DFT results

Formula; Symmetry; System; Theory; Remark; Result
amorphous In-Ga-O with In:Ga = 3:1; -; O atom (bonded to 3 In and 1 Ga at 1.98 to 2.22 Å), non-defective cell, melt-quench realization 8; LAK on r2SCAN geometries; "such values missed their lab check; a learned potential made the glass"; quadrupole coupling C_Q of ¹⁷O 2.80 MHz
the first transition state in the aqueous cleavage of the Hf-N bond of Hf(NH2)3-NHHf(NH2)3 (a cluster model of a nitrogen-rich nitride of Hf) by F⁻; -; "3 further explicit waters, etchant at 1 mol/L, a path on which the metal first binds the new group; at this point: Hf-F forms"; B3LYP-D4/C-PCM; -; "magnitude of the imaginary frequency 58 cm-1; Hf-F distance (forming bond) 3.401 Å; angle between the forming bond and the bond to the leaving group 63 degrees"
orthorhombic perovskite ZrPbO3; Pbam, no. 55; fluorine-for-oxygen substitution (F_O), 4g site, 2 × Zr + 1 × Pb at avg. 2.21 Å, most favorable growth limit for this defect, Δμ(F) = -3.87 eV, Δμ(O) = -2.49 eV vs. the elements; r2SCAN with HSE06 band edges; not checked against measurements; "formation energy with Fermi level at valence band top (charge +1) -1.83 eV; formation energy with Fermi level at valence band top (charge -1) 5.28 eV; formation energy with Fermi level in mid gap 0.10 eV"
C vacancy near the interface of nitridated SiO2 with the polar faces of 4H-SiC; -; 3.2 Å into the 4H-SiC from interface 2, the C face, (000-1), of 4H-SiC against nitrided SiO2, at a site bonded to 4 Si, Fermi level at the VBM of 4H-SiC, against graphite; HSE06; "one site in one model; includes a wider rearrangement of the stack; the carrier is trapped on other atoms nearby; involves a charge that breaks a bond of the interface's own; not checked against measurements"; "formation energy (charge +1) 2.16 eV; formation energy (charge 0) 3.43 eV"
hexagonal GaN; -; manganese–vacancy complex (Mn_Ga–V_Ga), charge +1, spin 2, about C1 symmetry, nucleus: Ga with 4 N at 1.93 to 1.96 Å, 6.11 Å from the atom with the most spin; r2SCAN on HSE06 geometries; "a state with opposed spins is lower; the ground state is unsure"; "quadrupole coupling eQVzz/h of ⁶⁹Ga 10.5 MHz; net spin on the atom (in its Voronoi cell) -0.006 electrons"
bare β-Si3N4(0001); -; reaction SiH2(NEt2)2 → SiH2(NEt2)* + NEt2* (dissociative adsorption), A_cell = 1.50 nm²; rev-vdW-DF2//r2SCAN+rVV10; "not checked against measurements; that state lies past the path's highest saddle"; adsorption energy before reaction (negative if bound) -4.22 eV
clean (0001) surface of ruthenium; -; "band of the C-H stretch of CH3 bonded to Ru and Si (the lower in wavenumber of 2 such; 2 modes per cell) at the reacting site before the step SiMe3* → SiMe2* + Me* (earlier: SiMe3(NMe2) dissociates at its bond to NMe2), 1.0 nm² per periodic cell"; rev-vdW-DF2; -; mean length of the stretching bonds 1.136 Å
(101) surface of α-cristobalite SiO2 with a single-silanol density of 4.9 nm⁻²; -; "Cl atom (in C2H7Cl2HfN2; bonded to Hf; accepting an H bond from O; one of 2 alike) of the adsorbed product of the step O-HfCl3* + Me2NNH2 → O-HfCl2(NHNMe2)* + HCl (earlier: HfCl4 binds at O-H and loses Cl as HCl), surface coverage 0.61 nm⁻²"; r2SCAN ΔSCF on r2SCAN+rVV10 geometries; "not checked against measurements; the product may have lower forms"; "core-level Cl 2p3/2 binding-energy shift (relative to Cl bonded to Hf in gaseous HfCl4) -1.54 eV; initial-state part of the Cl 2p3/2 shift (relative to Cl bonded to Hf in gaseous HfCl4) -0.92 eV; final-state (screening) part of the Cl 2p3/2 shift (relative to Cl bonded to Hf in gaseous HfCl4) -0.62 eV"
the reaction Si2H6* → SiH3SiH2* + H* on Si-terminated tetragonal WSi2(112) precovered with 16.9 F per nm²; -; 1.24 nm² cell; RPBE//rev-vdW-DF2; "not checked against measurements; the surface itself rearranges; the layer rearranges into a lower form than its reference; the layer has a lower arrangement that the search missed; may include a further rebuilding of the surface"; reaction energy (each species adsorbed separately) 1.17 eV
surface reaction CH3CHNCH3* → CH3CNCH3* + H* over θ-CuAl2(101) (Al/Cu termination); -; -; r2SCAN+rVV10//rev-vdW-DF2; the same calculation in rev-vdW-DF2 missed its lab check; "activation barrier from the adsorbed reactant 0.93 eV; energy of the transition state relative to the gas-phase reactant -0.58 eV"
pristine AlN(10-10); -; ordered monolayer of the phosphonic acid C6H2F5O3P (R-PO(OH)2 → RPO3H* + H*, R = pentafluorophenyl, H* on a surface anion), 4.32 molecules/nm², 2 per cell; BEEF-vdW on rev-vdW-DF2 geometries; "not checked against measurements; protons moved, so the layer isn't quite the equation's product; the molecules pull a cation off the surface, and may etch it"; reaction energy per molecule (from the uncoated surface and the gas, negative if favourable) -5.34 eV
(100) face of bare copper; -; ordered monolayer of the carboxylic acid C7H5F9O2 (R-COOH → RCOO* + ½ H2, R = 1H,1H,2H,2H-perfluorohexyl), 3.16 molecules/nm², 1 per cell; rev-vdW-DF2; -; "number of gauche bonds in the tails 0 per cell; mean number of bonds to the surface 3 per molecule; mean bond length from the molecule's O to the surface's Cu 2.08 Å"